Calculations on brittle cleavage along a (111) sheet of As solutes occupying Cu lattice sites in Cu (Fm-3m, no. 225) (arsenic sheet concentration 4.52/nm², equivalent to 1 in every 4 primitive planar cells, neutral supercell, split at an interlayer distance of 2.06 Å) with PBEsol on rescaled r²SCAN geometries (remark: not checked against measurements) yield a relaxed work of separation (both faces together) of 2.45 J/m². Calculations on cleavage on the (111) plane of Rh (Fm-3m) (cut between atomic planes 2.19 Å apart) with PBEsol on rescaled r²SCAN geometries (remark: not checked against measurements) yield a relaxed work of separation (both faces together, in the 1×1 cell) of 4.90 J/m², a rigid work of separation (both faces together, unrelaxed) of 4.95 J/m² and a peak traction (in rigid separation, estimated at r2SCAN's peak opening) of 37.8 GPa.